Calculated properties

Crystal & Method & Remark & Segregation energy from the same defect in bulk WSi2 (negative if bound) [eV] \\
\hline
diffusion of the pair of substitutional Cl and a vacancy on Si sites along the (103)[010] symmetric tilt grain boundary in C11b WSi2 & r2SCAN & not checked against measurements & -1.64 \\